Q: What does hybrid DFT (HSE06) give for VMnSe5 (P21/m)?
A: The density of states within about 0.4 eV of the Fermi level is 0.146 states/eV per atom, the spin polarisation near the Fermi level is 89.77 % and the largest spin moment on one atom is 3.699 μB.

Task: estimate the hybrid DFT (HSE06) result for NiAgSn6 (P3).
Answer: density of states within about 0.4 eV of the Fermi level 0.378 states/eV per atom